formula	system	functional	remark	highest temperature of the ALD window (scanned from 50 to 400 °C) [°C]
thermal Ru ALD on Ru(10-15) using a Ru(EtCp)2/O2/H2 pulse sequence	doses: 10 Pa for 2 s then 100 Pa for 10 s then 100 Pa for 10 s, with 5 s purges	a mean-field microkinetic model on optB88-vdW//rev-vdW-DF2 (worse than guessing on published processes)	this model missed its lab check; every site acts as a step edge in the model; the precursor already loosens a ligand as it lands; the model has no sink for the precursor's carbon, so any that stays limits growth; no sign that the precursor is stable	400
thermal-mode ALD Rh on Rh(111) (precursor: Rh(CH2CHCH2)(CO)2, co-reactant: H2)	doses: 10 Pa for 2 s then 100 Pa for 10 s, with 5 s purges	a mean-field microkinetic model on rev-vdW-DF2 (worse than guessing on published processes)	this model missed its lab check; the model has no sink for the precursor's carbon, so any that stays limits growth; no sign that the precursor is stable; the precursor may go on decomposing, so the real window may end far lower; the film may be impure; the window has gaps	250
thermal atomic layer deposition of iridium on Ir(111) with Ir(EtCp)(CO)₂ as the precursor and H2O2 as the co-reactant	doses: 10 Pa for 2 s then 100 Pa for 10 s, with 5 s purges	a mean-field microkinetic model on rev-vdW-DF2 (worse than guessing on published processes)	this model missed its lab check; the precursor already loosens a ligand as it lands; the model has no sink for the precursor's carbon, so any that stays limits growth; no sign that the precursor is stable; rests on which adsorbates are assumed to crowd each other; the precursor may go on decomposing, so the real window may end far lower; the film may be impure; near this end, the outcome rests on a by-product's vapour pressure, which is very unsure	400